Calculated properties

Formula, Symmetry, Method, Result
Na2TiO2S, C2/c, r²SCAN, avg. Bader vol. (Na) 9.8 Å3; avg. Bader vol. (Ti) 8.2 Å3; avg. Bader vol. (O) 18.1 Å3; avg. Bader vol. (S) 38.6 Å3
TiAuSi2, Cmcm, r²SCAN, avg. Bader vol. (Ti) 10.5 Å3; avg. Bader vol. (Au) 21.9 Å3; avg. Bader vol. (Si) 15.2 Å3